Within r²SCAN+rVV10 on rescaled rev-vdW-DF2 geometries, Cl in place of one Si atom 0.3 Å below the Si-terminated C49-TiSi2(021) surface (axes a < c < b, Cl relaxes off the site) (remark: the same calculation in rev-vdW-DF2 missed its lab check on pure metals; the real surface would probably be partly covered by its own adatoms) is found to have a substitution energy (Cl taken from gaseous HCl minus ½ H2, Si returned to solid Si) of -0.95 eV and a segregation energy (from the like site 5.1 Å deep, negative if this site is favored) of -3.76 eV. B substituting for one Si atom at a depth of 4.4 Å in Co/Si-terminated CoSi(100) was studied in rev-vdW-DF2 (remark: this method missed its lab check on pure metals; the clean slab may be magnetic), where its substitution energy (B taken from gaseous BH3 minus 3/2 H2, Si returned to solid Si) equals 0.39 eV. Within RPBE on r²SCAN geometries, Al substituted at the Pd position in non-crystalline Pd80Si20 (averaged over sites) (remark: not checked against measurements; a learned potential made the glass) is found to have a substitution energy (against bulk Al and bulk Pd) of -0.91 eV. a substitutional Sn impurity at a lattice site 3.0 Å beneath the (100) surface of Mo was studied in r²SCAN+rVV10 on rescaled rev-vdW-DF2 geometries (remark: the same calculation in rev-vdW-DF2 missed its lab check on pure metals), where its substitution energy (Sn taken from solid α-Sn, Mo returned to solid Mo) equals 0.51 eV and its segregation energy (from the like site 4.6 Å deep, negative if this site is favored) equals -0.46 eV.